Computed values

VBO₄ [No. 82] (temperature: 300) was studied in Boltzmann equation in PET-MAD, on a structure that the potential relaxed and DFT didn't, where its κ_C/(κ_P + κ_C) at 300 K (phonon BTE, ML potential) equals 4.73 %, its τ_4ph⁻¹/τ_tot⁻¹ for heat-carrying phonons at T = 300 K (machine-learned potential, Boltzmann equation) equals 28.4 % and its MLIP-BTE mean free path Λ_50 at 50% thermal conductivity accumulation at 300 K equals 10.7 nm.

GaLiGeSi₂As₂ [No. 160] (temperature: 300) was studied in Boltzmann equation in PET-MAD, on a structure that the potential relaxed and DFT didn't, where its κ_C/(κ_P + κ_C) at 300 K (phonon BTE, ML potential) equals 1.32 %, its τ_4ph⁻¹/τ_tot⁻¹ for heat-carrying phonons at T = 300 K (machine-learned potential, Boltzmann equation) equals 12.3 %, its MLIP-BTE mean free path Λ_50 at 50% thermal conductivity accumulation at 300 K equals 99.4 nm, its lattice contribution to the a-axis thermal conductivity at 300 K (MLFF + BTE) equals 24.84 W/m-K, its κ_ph,b (300 K, MLIP + BTE) equals 24.84 W/m-K and its lattice contribution to the c-axis thermal conductivity at 300 K from Boltzmann transport theory with a machine learning potential (MLP) equals 5.33 W/m-K.

Within Boltzmann equation in PET-OMat, on a structure that the potential relaxed and DFT didn't, MgO [No. 225] (temperature: 300, grain: 20) is found to have a κ_C/(κ_P + κ_C) at 300 K (phonon BTE, ML potential) of 0.60 %, a τ_4ph⁻¹/τ_tot⁻¹ for heat-carrying phonons at T = 300 K (machine-learned potential, Boltzmann equation) of 12.4 %, a MLIP-BTE mean free path Λ_50 at 50% thermal conductivity accumulation at 300 K of 34.6 nm, a lattice contribution to the a-axis thermal conductivity at 300 K (MLFF + BTE) of 44.43 W/m-K, a κ_ph,b (300 K, MLIP + BTE) of 44.43 W/m-K and a lattice contribution to the c-axis thermal conductivity at 300 K from Boltzmann transport theory with a machine learning potential (MLP) of 44.43 W/m-K. In the lab, MgO (Fm-3m) shows a thermal conductivity of 36 W/(m K) (cubic).

Within Boltzmann equation in PET-MAD, on a structure that the potential relaxed and DFT didn't, V₂CaO₆ [No. 12] (temperature: 300) is found to have a κ_C/(κ_P + κ_C) at 300 K (phonon BTE, ML potential) of 15.13 %, a τ_4ph⁻¹/τ_tot⁻¹ for heat-carrying phonons at T = 300 K (machine-learned potential, Boltzmann equation) of 24.9 %, a MLIP-BTE mean free path Λ_50 at 50% thermal conductivity accumulation at 300 K of 2.8 nm, a lattice contribution to the a-axis thermal conductivity at 300 K (MLFF + BTE) of 1.58 W/m-K, a κ_ph,b (300 K, MLIP + BTE) of 5.13 W/m-K and a lattice contribution to the c-axis thermal conductivity at 300 K from Boltzmann transport theory with a machine learning potential (MLP) of 2.33 W/m-K.

Within Boltzmann equation in PET-OMat, on a structure that the potential relaxed and DFT didn't, CuBaGe₂O₆ [No. 61] (temperature: 300) is found to have a κ_C/(κ_P + κ_C) at 300 K (phonon BTE, ML potential) of 37.63 %, a τ_4ph⁻¹/τ_tot⁻¹ for heat-carrying phonons at T = 300 K (machine-learned potential, Boltzmann equation) of 11.5 %, a MLIP-BTE mean free path Λ_50 at 50% thermal conductivity accumulation at 300 K of 8.5 nm, a lattice contribution to the a-axis thermal conductivity at 300 K (MLFF + BTE) of 1.03 W/m-K, a κ_ph,b (300 K, MLIP + BTE) of 1.26 W/m-K and a lattice contribution to the c-axis thermal conductivity at 300 K from Boltzmann transport theory with a machine learning potential (MLP) of 1.52 W/m-K.

AlSbO4 [I41md] (temperature: 300) was studied in Boltzmann equation in PET-MAD, on a structure that the potential relaxed and DFT didn't, where its κ_C/(κ_P + κ_C) at 300 K (phonon BTE, ML potential) equals 1.66 %, its τ_4ph⁻¹/τ_tot⁻¹ for heat-carrying phonons at T = 300 K (machine-learned potential, Boltzmann equation) equals 2.2 %, its MLIP-BTE mean free path Λ_50 at 50% thermal conductivity accumulation at 300 K equals 64.4 nm, its lattice contribution to the a-axis thermal conductivity at 300 K (MLFF + BTE) equals 24.43 W/m-K, its κ_ph,b (300 K, MLIP + BTE) equals 24.43 W/m-K and its lattice contribution to the c-axis thermal conductivity at 300 K from Boltzmann transport theory with a machine learning potential (MLP) equals 32.38 W/m-K.

Within Boltzmann equation in PET-OMat, on a structure that the potential relaxed and DFT didn't, Bi2CuO4 [P4/ncc] (temperature: 300) is found to have a κ_C/(κ_P + κ_C) at 300 K (phonon BTE, ML potential) of 10.00 %, a τ_4ph⁻¹/τ_tot⁻¹ for heat-carrying phonons at T = 300 K (machine-learned potential, Boltzmann equation) of 7.0 %, a MLIP-BTE mean free path Λ_50 at 50% thermal conductivity accumulation at 300 K of 47.2 nm, a lattice contribution to the a-axis thermal conductivity at 300 K (MLFF + BTE) of 3.17 W/m-K, a κ_ph,b (300 K, MLIP + BTE) of 3.17 W/m-K and a lattice contribution to the c-axis thermal conductivity at 300 K from Boltzmann transport theory with a machine learning potential (MLP) of 3.72 W/m-K.

Within Boltzmann equation in PET-OMat, on a structure that the potential relaxed and DFT didn't, AlFeB₂O₆ [No. 149] (temperature: 300, grain: 20) is found to have a κ_C/(κ_P + κ_C) at 300 K (phonon BTE, ML potential) of 2.18 %, a τ_4ph⁻¹/τ_tot⁻¹ for heat-carrying phonons at T = 300 K (machine-learned potential, Boltzmann equation) of 3.3 %, a MLIP-BTE mean free path Λ_50 at 50% thermal conductivity accumulation at 300 K of 29.8 nm, a lattice contribution to the a-axis thermal conductivity at 300 K (MLFF + BTE) of 14.23 W/m-K, a κ_ph,b (300 K, MLIP + BTE) of 14.23 W/m-K and a lattice contribution to the c-axis thermal conductivity at 300 K from Boltzmann transport theory with a machine learning potential (MLP) of 14.20 W/m-K.

Within Boltzmann equation in PET-MAD, on a structure that the potential relaxed and DFT didn't, In₂CuAgTe₄ [No. 82] (temperature: 300) is found to have a κ_C/(κ_P + κ_C) at 300 K (phonon BTE, ML potential) of 2.27 %, a τ_4ph⁻¹/τ_tot⁻¹ for heat-carrying phonons at T = 300 K (machine-learned potential, Boltzmann equation) of 20.2 %, a MLIP-BTE mean free path Λ_50 at 50% thermal conductivity accumulation at 300 K of 114.1 nm, a lattice contribution to the a-axis thermal conductivity at 300 K (MLFF + BTE) of 3.51 W/m-K, a κ_ph,b (300 K, MLIP + BTE) of 3.51 W/m-K and a lattice contribution to the c-axis thermal conductivity at 300 K from Boltzmann transport theory with a machine learning potential (MLP) of 3.49 W/m-K.

Within Boltzmann equation in PET-MAD, on a structure that the potential relaxed and DFT didn't, TaLi₃O₄ [No. 217] (temperature: 300) is found to have a κ_C/(κ_P + κ_C) at 300 K (phonon BTE, ML potential) of 16.88 %, a τ_4ph⁻¹/τ_tot⁻¹ for heat-carrying phonons at T = 300 K (machine-learned potential, Boltzmann equation) of 3.6 %, a MLIP-BTE mean free path Λ_50 at 50% thermal conductivity accumulation at 300 K of 36.5 nm, a lattice contribution to the a-axis thermal conductivity at 300 K (MLFF + BTE) of 4.06 W/m-K, a κ_ph,b (300 K, MLIP + BTE) of 4.06 W/m-K and a lattice contribution to the c-axis thermal conductivity at 300 K from Boltzmann transport theory with a machine learning potential (MLP) of 4.06 W/m-K.

Ta₂BaSe₃S [No. 57] (temperature: 300) was studied in Boltzmann equation in PET-MAD, on a structure that the potential relaxed and DFT didn't, where its κ_C/(κ_P + κ_C) at 300 K (phonon BTE, ML potential) equals 3.08 %, its τ_4ph⁻¹/τ_tot⁻¹ for heat-carrying phonons at T = 300 K (machine-learned potential, Boltzmann equation) equals 4.0 %, its MLIP-BTE mean free path Λ_50 at 50% thermal conductivity accumulation at 300 K equals 48.6 nm, its lattice contribution to the a-axis thermal conductivity at 300 K (MLFF + BTE) equals 5.11 W/m-K, its κ_ph,b (300 K, MLIP + BTE) equals 2.15 W/m-K and its lattice contribution to the c-axis thermal conductivity at 300 K from Boltzmann transport theory with a machine learning potential (MLP) equals 3.70 W/m-K.

Within Boltzmann equation in PET-MAD, on a structure that the potential relaxed and DFT didn't, SnGa₂CdP₄ [No. 121] (temperature: 300) is found to have a κ_C/(κ_P + κ_C) at 300 K (phonon BTE, ML potential) of 0.24 %, a τ_4ph⁻¹/τ_tot⁻¹ for heat-carrying phonons at T = 300 K (machine-learned potential, Boltzmann equation) of 16.4 %, a MLIP-BTE mean free path Λ_50 at 50% thermal conductivity accumulation at 300 K of 338.3 nm, a lattice contribution to the a-axis thermal conductivity at 300 K (MLFF + BTE) of 24.49 W/m-K, a κ_ph,b (300 K, MLIP + BTE) of 24.49 W/m-K and a lattice contribution to the c-axis thermal conductivity at 300 K from Boltzmann transport theory with a machine learning potential (MLP) of 20.82 W/m-K.

Within Boltzmann equation in PET-MAD, on a structure that the potential relaxed and DFT didn't, LaBiThO2 [I4mm] (temperature: 300) is found to have a κ_C/(κ_P + κ_C) at 300 K (phonon BTE, ML potential) of 1.00 %, a τ_4ph⁻¹/τ_tot⁻¹ for heat-carrying phonons at T = 300 K (machine-learned potential, Boltzmann equation) of 11.0 %, a MLIP-BTE mean free path Λ_50 at 50% thermal conductivity accumulation at 300 K of 28.1 nm, a lattice contribution to the a-axis thermal conductivity at 300 K (MLFF + BTE) of 8.72 W/m-K, a κ_ph,b (300 K, MLIP + BTE) of 8.72 W/m-K and a lattice contribution to the c-axis thermal conductivity at 300 K from Boltzmann transport theory with a machine learning potential (MLP) of 2.98 W/m-K.

BaCs₂SiTe₄ [No. 19] (temperature: 300) was studied in Boltzmann equation in PET-MAD, on a structure that the potential relaxed and DFT didn't, where its κ_C/(κ_P + κ_C) at 300 K (phonon BTE, ML potential) equals 53.31 %, its τ_4ph⁻¹/τ_tot⁻¹ for heat-carrying phonons at T = 300 K (machine-learned potential, Boltzmann equation) equals 9.2 %, its MLIP-BTE mean free path Λ_50 at 50% thermal conductivity accumulation at 300 K equals 6.0 nm, its lattice contribution to the a-axis thermal conductivity at 300 K (MLFF + BTE) equals 0.22 W/m-K, its κ_ph,b (300 K, MLIP + BTE) equals 0.23 W/m-K and its lattice contribution to the c-axis thermal conductivity at 300 K from Boltzmann transport theory with a machine learning potential (MLP) equals 0.23 W/m-K.

Within Boltzmann equation in PET-MAD, on a structure that the potential relaxed and DFT didn't, Al₂GeSe [No. 122] (temperature: 300) is found to have a κ_C/(κ_P + κ_C) at 300 K (phonon BTE, ML potential) of 1.00 %, a τ_4ph⁻¹/τ_tot⁻¹ for heat-carrying phonons at T = 300 K (machine-learned potential, Boltzmann equation) of 12.0 %, a MLIP-BTE mean free path Λ_50 at 50% thermal conductivity accumulation at 300 K of 253.4 nm, a lattice contribution to the a-axis thermal conductivity at 300 K (MLFF + BTE) of 24.29 W/m-K, a κ_ph,b (300 K, MLIP + BTE) of 24.29 W/m-K and a lattice contribution to the c-axis thermal conductivity at 300 K from Boltzmann transport theory with a machine learning potential (MLP) of 24.05 W/m-K.

Pb₄Mg₂Sc₃Li₃ [No. 215] (temperature: 300, grain: 50) was studied in Boltzmann equation in PET-MAD, on a structure that the potential relaxed and DFT didn't, where its κ_C/(κ_P + κ_C) at 300 K (phonon BTE, ML potential) equals 1.71 %, its τ_4ph⁻¹/τ_tot⁻¹ for heat-carrying phonons at T = 300 K (machine-learned potential, Boltzmann equation) equals 18.0 %, its MLIP-BTE mean free path Λ_50 at 50% thermal conductivity accumulation at 300 K equals 204.5 nm, its lattice contribution to the a-axis thermal conductivity at 300 K (MLFF + BTE) equals 6.61 W/m-K, its κ_ph,b (300 K, MLIP + BTE) equals 6.61 W/m-K and its lattice contribution to the c-axis thermal conductivity at 300 K from Boltzmann transport theory with a machine learning potential (MLP) equals 6.61 W/m-K.